PbTe3 [P4/nmm], (100) surface, 6.7 Å film by r²SCAN+rVV10 (remark: doubtful: it includes the strain energy of another functional's geometry) -> surface energy 0.40 J/m²
Ca2Pd2Au3 [C2/m], (001) surface, 12.8 Å film by SevenNet-l3i5 (machine-learned potential) -> surface energy 0.74 J/m²
Co2Ni8Zn [C2/m], (100) surface, 12.2 Å film by SevenNet-l3i5 (machine-learned potential) -> surface energy 2.45 J/m²
monoclinic Be2MgTe3(010) slab [Cc, monoclinic], film thickness 18.9 Å by PBEsol -> surface energy 0.43 J/m²
LuZn2 [Imma], (110) surface, 5.5 Å film by PET-OMAD-S (machine-learned potential) -> surface energy 1.43 J/m²
monoclinic OsCs2O2F4(010) slab [C2/m, monoclinic], film thickness 12.6 Å by r2SCAN -> surface energy 0.33 J/m²
cubic PdIrHfSc(110) slab [F-43m, cubic], film thickness 6.9 Å by r2SCAN -> surface energy 1.55 J/m²
hexagonal In2AuLa3Mg3(10-10) slab [P-62m, hexagonal], film thickness 6.6 Å by BLYP (remark: doubtful: it includes the strain energy of another functional's geometry) -> surface energy 0.82 J/m²
CaPdCd [Pnma], (010) surface, 8.6 Å film by PET-OMat-S (machine-learned potential) -> surface energy 0.74 J/m²
tetragonal Al2AuSc3(110) slab [P4/mmm, tetragonal], film thickness 9.6 Å by r²SCAN+SOC -> surface energy 1.35 J/m²
Ba2CuZn [R3m], (11-20) surface, 6.7 Å film by r2SCAN -> surface energy 0.52 J/m²
SrCaHgAs2 [Cmc21], (010) surface, 17.0 Å film by SG4 (remark: doubtful: it includes the strain energy of another functional's geometry) -> surface energy 0.73 J/m²